Mg3CaGe4P8 [No. 81] was studied in r²SCAN, where its density equals 2.96 g cm⁻³ and its cohesive energy of the solid equals 3.53 eV atom⁻¹.

Within r²SCAN, Ca2NiSe [Cmcm] is found to have a lowest intraband plasma frequency over all polarization directions of 0.37 eV, an ωp (maximum over directions) of 2.82 eV, a square root of the Fermi-surface average of v_F² of 4.21 10⁵ m/s, a product of bulk resistivity and electron mean free path of 49.0 10⁻¹⁶ Ω m², a ρλ along the best axis of 23.5 10⁻¹⁶ Ω m² and a majority-minus-minority spin polarisation of the current of 0.0 %.

SrNa2SbH [No. 131] was studied in r2SCAN+rVV10, where its calculated band-gap energy equals 0.65 eV.

Cr2B [Fddd] was studied in r²SCAN, where its net magnetic moment μ equals 0.00 μ_B/atom.